First-principles data

formula & symmetry & functional & remark & result \\
\hline
CaIr4Si3 & P4/mmm & DFT (r2SCAN) & - & elastic constant C11 314 GPa; elastic constant C12 174 GPa; elastic constant C13 104 GPa; elastic constant C33 285 GPa; elastic constant C44 67.3 GPa; elastic constant C66 162 GPa \\
ErSeI & Pmmn & r2SCAN+rVV10 & - & hole eff. mass (a direction) 0.69 m₀; hole effective mass along b 0.74 m₀; effective mass of holes in the c direction 0.98 m₀ \\
Pd6SbAs2 & C2/m & DFT (r2SCAN) & - & real part ε_1 of the complex permittivity for 633 nm light -7.5; dielectric loss factor ε″ at 633 nm wavelength 20 \\
Na₂DyTmSe₄ & P2/m & hybrid DFT (HSE06) & 4f levels left out & calculated smallest direct band-gap energy E_g,dir 2.64 eV \\
PrRu2Ge2 & I4/mmm & DFT (r2SCAN) & - & n(Ge 4p) per atom summed over filled states 2.7; E_F-referenced center of mass of the occupied Ge 4p partial DOS -3.35 eV \\
BaCaMg2Ge2 & P-3m1 & DFT (r2SCAN) & - & modulus of elasticity in shear 31.3 GPa; Young's modulus E 75.4 GPa; Poisson's coefficient ν 0.20; mass density 3.88 g/cm³; bulk modulus under hydrostatic loading 41.1 GPa; elastic anisotropy (universal index) 0.34 \\
Sr₂Ni₇ & R-3m & DFT (r2SCAN) & - & E_form 0.04 eV/atom \\
Sn₃W(PO₄)₆ & R3 & DFT (r2SCAN) & - & hole effective mass in the ab plane 25 m₀; effective mass of holes in the c direction 4.2 m₀ \\
GdYN2 & R-3m & hybrid DFT (HSE06) & - & calculated bandgap 0.51 eV \\
Rb₄AuHBr₂ & P2/m & hybrid DFT (HSE06) & - & calculated smallest direct band-gap energy E_g,dir 3.46 eV; bandgap calculated with spin–orbit coupling (SOC) 3.36 eV; calculated smallest direct gap including spin–orbit coupling (SOC) 3.36 eV \\
Y2Pt4Ge3Sb & P-4m2 & DFT (r2SCAN) & - & imaginary dielectric function ε_2 (interband only) at 0.5 eV 60; imaginary dielectric function ε_2 (interband only) at 0.75 eV 25; imaginary dielectric function ε_2 (interband only) at 1 eV 18; imaginary dielectric function ε_2 (interband only) at 1.25 eV 21; imaginary dielectric function ε_2 (interband only) at 1.5 eV 20; imaginary dielectric function ε_2 (interband only) at 2 eV 17 \\
CH₆N₂OS & P2₁/c & hybrid DFT (HSE06) & - & calculated smallest direct band-gap energy E_g,dir 4.99 eV; bandgap calculated with spin–orbit coupling (SOC) 4.91 eV \\
Mg3Rh2Ga9 & Immm & DFT (r2SCAN) & - & intensity reflection coefficient at 450 nm 60 %; intensity reflection coefficient at 550 nm 61 %; intensity reflection coefficient at 633 nm 62 %; intensity reflection coefficient at 650 nm 62 % \\
ZrCd₃ & Pm-3m & DFT (r2SCAN) & - & imaginary dielectric function ε_2 (interband only) at 0.5 eV 50; imaginary dielectric function ε_2 (interband only) at 0.75 eV 30; imaginary dielectric function ε_2 (interband only) at 1 eV 31; imaginary dielectric function ε_2 (interband only) at 1.25 eV 20; imaginary dielectric function ε_2 (interband only) at 1.5 eV 14; imaginary dielectric function ε_2 (interband only) at 2 eV 11 \\
KRu₂O₈ & C2/m & DFT (r2SCAN) & - & local magnetic moment on Ru 0.20 Bohr magnetons \\
C₈H₁₅B₉O₂Ru & P2₁ & r2SCAN+rVV10 & - & ΔE(VB1–VB2) 0.00 eV \\
Mg₉Si₅ & R-3c & r2SCAN + spin-orbit coupling & - & valence-band spin-splitting energy 0.00 meV; valence-band spin-splitting constant 0.00 eV Å; conduction band spin-splitting energy 0.00 meV; conduction-band spin-splitting coefficient α 0.00 eV Å \\
NaAgPuI₆ & P312 & r2SCAN+rVV10 & - & calculated smallest direct band-gap energy E_g,dir 0.13 eV; bandgap calculated with spin–orbit coupling (SOC) 0.26 eV \\
AgZn₈ & I4/mmm & DFT (r2SCAN) & - & colour parameter L* 95; a* -2; CIELAB b* 6; metric chroma C*_ab 6 \\
La₅HgTe₄ & I4/m & r2SCAN+rVV10 & - & intensity reflection coefficient at 450 nm 21 %; intensity reflection coefficient at 550 nm 22 %; intensity reflection coefficient at 633 nm 38 %; intensity reflection coefficient at 650 nm 40 % \\
CmAtBr₂ & C2/m & r2SCAN+rVV10 & - & d_NN(Cm–Br) 2.86 angstrom; d_NN(Cm–At) 3.17 angstrom \\
Ca₂Pt₃AgGa₄ & P-4m2 & DFT (r2SCAN) & - & ħω_p 4.73 eV; rms Fermi velocity ⟨v_F²⟩^(1/2) 5.79 ×10⁵ m/s; product of electrical resistivity ρ and carrier mean free path λ 13.3 ×10⁻¹⁶ Ω m²; plasma frequency along the direction where it is lowest 3.74 eV; Drude plasma energy (maximum over directions) 5.16 eV; resistivity × MFP along the best axis 10.9 ×10⁻¹⁶ Ω m² \\
LaNiO3 & R-3c & r2SCAN+U & - & imaginary dielectric function ε_2 (interband only) at 3 eV 2.8; imaginary dielectric function ε_2 (interband only) at 5 eV 1.2 \\
FrRb5F6 & C2/m & DFT (r2SCAN) & - & main component V_zz of the EFG tensor at Fr 2.17 ×10²¹ V/m²; electric field gradient asymmetry η at the francium nucleus 0.05 \\
Fe₂AlSi & Fm-3m & DFT (r2SCAN) & - & average Fe Bader charge -1.10 e; average Al Bader charge 2.22 e; average Si Bader charge -0.02 e \\
Cs₂Sc₂Sb₂S & I4/mmm & r2SCAN+rVV10 & - & main component V_zz of the EFG tensor at Cs -3.08 ×10²¹ V/m²; electric field gradient asymmetry η at the cesium nucleus 0.00; absolute value of the nuclear quadrupole coupling constant of cesium 0.255 MHz; highest ν_NQR(Cs) 0.055 MHz; main component V_zz of the EFG tensor at Sc -3.53 ×10²¹ V/m²; electric field gradient asymmetry η at the scandium nucleus 0.92 \\
LaInSn₆ & P4/mmm & DFT (r2SCAN) & - & E_form -0.18 eV/atom \\
Ce₂CoIn₈ & P4/mmm & DFT (r2SCAN) & - & largest spin magnetic moment in an atom-centered sphere 1.07 Bohr magnetons \\
Ac₂ZnCrO₆ & P4/mmm & r2SCAN+U & - & net spin moment 0.00 μ_B/atom \\
Pd₅AuAl & P4/mmm & DFT (r2SCAN) & - & imaginary dielectric function ε_2 (interband only) at 0.5 eV 24; imaginary dielectric function ε_2 (interband only) at 0.75 eV 28; imaginary dielectric function ε_2 (interband only) at 1 eV 31; imaginary dielectric function ε_2 (interband only) at 1.25 eV 27; imaginary dielectric function ε_2 (interband only) at 1.5 eV 22; imaginary dielectric function ε_2 (interband only) at 2 eV 16 \\
Sr₂LaMg₉ & R-3m & DFT (r2SCAN) & - & average Sr Bader charge 1.19 e; average La Bader charge 1.13 e; average Mg Bader charge -0.39 e \\
SrNi₂F₈ & C2 & r2SCAN+U & - & electron band mass 4.30 m₀ \\